Crystal, System, Theory, Remark, "Initial-state Cd 3d core-level shift (CLS) in binding energy vs. pristine bulk, mean over 2 atoms 6.1 Å from the defect centre [eV]", Initial-state Cd 3d core-level binding energy shift relative to the pristine crystal for an atom 6.9 Å from the defect center [eV]
sphalerite-type cadmium telluride, "In–Ag complex (In_{Cd}–Ag_{Cd}), charge 0", r²SCAN, "such values missed their lab check, which had only other elements", -0.13, -0.14